Simulation summary

formula  case  theory  remark  initial-state O 1s core-level binding energy shift relative to the O average in the defect-free film [eV]  defect-induced initial-state shift in the O 1s binding energy of the same atom [eV]
low-density amorphous InGaZnO<sub>4</sub> (5.53 g/cm³)  O atom (bonded to 1 In, 1 Ga and 2 Zn; 3.26 Å from the defect) at an O vacancy (charge 0; the missing O was bonded to 2 In, 1 Ga and 1 Zn; nearest metals Zn at 1.5 Å, Ga at 1.6 Å, In at 2.3 Å, In at 2.6 Å and Zn at 3.8 Å)  r2SCAN  not checked against measurements; a learned potential made the glass; with the core hole its sign may differ  0.13  0.08